Calculated properties

When Al(N(CH3)3) adsorbed on Al-terminated θ-CuAl2(001) is calculated with rev-vdW-DF2, the net charge of the adsorbed species by Bader analysis is 0.26 e, the ΔWF on adsorption, 1.46 nm² per adsorbate is -1.06 eV and the highest harmonic vibrational frequency of the adsorbate is 3034 cm^-1.

When CH3CH(CH2)CH3/RuAl(100) (Al-terminated) is calculated with rev-vdW-DF2, the net charge of the adsorbed species by Bader analysis is -0.84 e, the ΔWF on adsorption, 1.07 nm² per adsorbate is 0.18 eV and the highest harmonic vibrational frequency of the adsorbate is 2990 cm^-1.

When aniline adsorbed on Ir(111), with a quarter layer of O in fcc hollows (2×2) (coverage 0.98 per nm², intact) is calculated with r2SCAN+rVV10 (remark: a bond of the surface opens), the net charge of the adsorbed species by Bader partitioning is 0.62 e and the ΔWF on adsorption is -1.64 eV.

When SiH2Cl2 on β-Si3N4(0001) with surface coverages of 6.0 NH2/nm² and 6.0 NH/nm² (coverage 0.67 per nm², intact) is calculated with r2SCAN+rVV10, the net charge of the adsorbed species by Bader partitioning is -0.06 e and the change in vacuum level on adsorption is 0.50 eV.